optB88-vdW predicts that monoclinic tungsten dioxide has a m_spin(W) of 0.00 μ_B.

r2SCAN gives tungsten ditelluride (WTe2) (Pmn21) a m_spin(W) of 0.00 μ_B.

rev-vdW-DF2 predicts that Magnéli phase W10O29 has a m_spin(W) of 0.00 μ_B.

LDA predicts that tungsten tetrachloride (WCl4) (C2/m) has a m_spin(W) of 0.00 μ_B.